Crystal  Symmetry  System  Theory  Result
Ba4O6Pd  No. 167  -  a fit to the RPA's screening (on r2SCAN's bands)  screening parameter μ 1.36 Å⁻¹
C4Hf2Ti3  No. 12  (001) surface  r²SCAN  r²SCAN adsorption energy of F -3.481 eV